{"compound": "NaS2Tl", "space_group": "I4/mcm", "system": "element: Na", "method": "PBEsol, harmonic", "single-axis r.m.s. vibration amplitude of sodium at 298 K calculated with the PBEsol functional [angstrom]": 0.236}
{"compound": "FMnO2Sb", "space_group": "Cc", "method": "a study of an altermagnet's splitting in HSE06 (with r2SCAN+U's k-mesh correction)", "average altermagnetic spin splitting (HSE06) [eV]": 0.027}
{"compound": "FeRh3", "space_group": "P6_3/mmc", "method": "r2SCAN", "V/N [Å³/atom]": 13.5}
{"compound": "CoP2O6", "space_group": "C2", "method": "r2SCAN+U", "ΔE_f [eV per atom]": -2.20}
{"compound": "AlB2-type vanadium diboride", "space_group": "P6/mmm", "method": "the RPA on formation and cohesion (on PBE's orbitals)", "formation energy in the random phase approximation [eV per atom]": -0.72, "E_coh (RPA) [eV per atom]": 6.10, "experiment": "formation enthalpy = -203.9 kJ/mol, or -0.7044 eV/atom (hexagonal), cohesive energy = 6.43 eV per atom (hexagonal, atomization energy from thermochemical data at 298 K)"}
{"compound": "Zr2Ni2InSb", "space_group": "I-42d", "method": "PBE", "V/N [Å³/atom]": 19.4}
{"compound": "HfPRh", "space_group": "Pnma", "method": "r2SCAN", "mass density [g cm⁻³]": 11.57, "signed distance to the hull of all other phases (positive above) [meV atom⁻¹]": -164, "atomisation energy per atom [eV per atom]": 6.38, "electronic DOS g(E_F) [per eV per atom]": 0.07}
{"compound": "BiEu4OSb", "space_group": "I4mm", "method": "r2SCAN+rVV10", "bulk modulus [GPa]": 46}